crystal, symmetry, system, theory, remark, result
4H-SiC, P63mc, "interstitial Fe, 4H polytype, neutral, 2 unpaired electrons, averaged over directions", r2SCAN + T-matrix and Boltzmann transport, "this method missed its lab check; leaves out scattering by the defect's spin or reorientation; rough, as it's largely extrapolated to long waves; rough, as an atom is too loosely held to be harmonic", lattice thermal conductivity at 300 K for a defect concentration of 1 × 10²¹ cm⁻³ 52.5 W m-1 K-1
diamond cubic Si, No. 227, "Mn_Si, most stable configuration of each charge state", DFT-HSE06, -, "principal value of the isotropic elastic dipole tensor, P, for q = -2 and EF = E_VBM (positive = expansive) 4.3 eV"
CH₃C(CH₂)NC(CH₃)N adsorbed on the Al/Ni-terminated NiAl(110) surface, -, -, rev-vdW-DF2, -, net atoms-in-molecules (AIM) charge of the adsorbate -1.40 e; adsorption-induced work function change at a coverage of one adsorbate per 0.94 nm² -0.90 eV; harmonic ν_max of the adsorbate 3142 1/cm
"freestanding (011)-oriented HfO₂ thin film 12 cation layers thick, cut from the ferroelectric orthorhombic Pca2_1 phase", -, "polar direction c, 37 Å² surface cell with 1 H⁺ attached to the negative face and 1 OH⁻ to the positive face", r2SCAN+rVV10, not checked against measurements, mean cation–O bond length for 2-coordinate O on the positively polarized surface 1.98 Å; average net atomic charge (Bader) of oxygen with 2 cation neighbors at the polarization's positive face -1.26 e; mean cation–O bond length for 3-coordinate O on the positively polarized surface 2.09 Å; average net atomic charge (Bader) of oxygen with 3 cation neighbors at the polarization's positive face -1.29 e; average cation–OH bond length for 1-fold coordinated OH on the positive polar surface 1.93 Å; average Bader charge qB of OH attached to 1 cation on the positively polarised face -0.63 e